Computed values

Q: What does r2SCAN meta-GGA give for monoclinic YMg7C8N16 in No. 10 (distant pair) (remark: doubtful: the cell's symmetry or starting geometry may have kept it from a lower structure)?
A: The pair interaction energy E_int (negative values indicate attraction) is -0.059 eV.

Q: What does r2SCAN+rVV10 give for F at the O position in tetragonal MoOBr4 in No. 79 (substitution level 1/5)?
A: The energy of substitution is -0.58 eV.

Task: estimate the r2SCAN meta-GGA result for Ca at the Zr position in 1T-ZrTe2 (substitution level 1/9) (remark: doubtful: it includes the strain energy of another functional's geometry).
Answer: energy of substitution 0.50 eV

Task: estimate the DFT (PBEsol) result for Y at the In position in thortveitite-type In2Si2O7 (substitution level 1/8).
Answer: energy of substitution -5.37 eV

Task: estimate the AM05 result for the (100) surface of CdHg2Zn2Te5 in C2 (15.0 Å film).
Answer: VBM depth below vacuum 5.13 eV

Task: estimate the rev-vdW-DF2 result for the neutral Ir vacancy in rhombohedral Mg2IrAl3 in No. 166 (24-atom cell, μi = μi(pure element)) (remark: doubtful: it includes the strain energy of another functional's geometry).
Answer: energy of formation 2.05 eV

Q: What does DFT (PBEsol) give for a neutral Zn vacancy in ZnTiF6 in P-31c (48-atom cell)?
A: The average nearest-neighbor outward relaxation at the defect site is 0.124 Å and the largest atomic shift in the host crystal is 0.131 Å.

Task: estimate the PBEsol+U result for Na at the Li position in LiNbO3-type LiUO3 (substitution level 1/8).
Answer: cell spin magnetic moment 8 μB and maximum site-projected spin moment 0.875 μB